formula; symmetry; method; remark; result; measured
Au3Pt on Pd/Pt(111) at a temperature of 150 °C; -; PBE; -; "d-band centre (ε_d) -3.29 eV; lowest exchange energy E_ex with the second layer -0.03 eV; E_ads(CO) -1.72 eV; adsorbate–substrate stretch frequency of on-top CO 494 1/cm; vibrational frequency of the C–O stretch of CO on the atop site 2061 1/cm"; -
TiO2-II; Pbcn; r²SCAN; -; net spin moment 0.00 μB per atom; -
sodium gold scandium oxide (Na7AuSc6O14); P-1, no. 2; r²SCAN; -; atomic volume 11.9 Å3/atom; -
cubic inverse perovskite Ca3SiO; -; r²SCAN+rVV10; -; net spin moment 0.00 μB per atom; -
sodium tetrathiostannate (Na4SnS4); P-421c, no. 114; r²SCAN+rVV10; -; E_f -1.15 eV per atom; -
erbium zinc silicide (ErZn2Si2); I4/mmm, no. 139; r²SCAN; 4f moments left out; net spin moment 0.00 μB per atom; -
zinc hafnium fluoride (ZnHfF6); R-3, no. 148; HSE; -; calculated E_g (direct) 9.16 eV; -
HO–Si(O)–O–Si–NH2 dimer configuration under an applied strain of +1%; -; GGA-PBE; -; "steric and strain contribution to the energy 0.21 eV per dimer; ionisation energy I 4.02 eV"; -
HfO2: polar orthorhombic HfO2 with 2 Si and 2 H added, and 2 Hf removed, structure 3d1727; -; PBEsol; -; energy relative to the initial configuration -2.37 eV; -
Pd2Pt2SeS3; P-4m2, no. 115; r²SCAN+rVV10; -; atomic volume 19.2 Å3/atom; -
hexagonal zinc metatitanate; -; HSE; -; "calculated E_g (direct) 4.88 eV; crystal density 5.19 g/cc; energy above the convex hull of competing phases 25 meV atom⁻¹"; band gap = 3.1 eV, density = 5.16 g/cm³
scandium hafnium vanadium silicide (ScHfV2Si2); P-3m1, no. 164; r²SCAN; -; E_f -0.51 eV per atom; -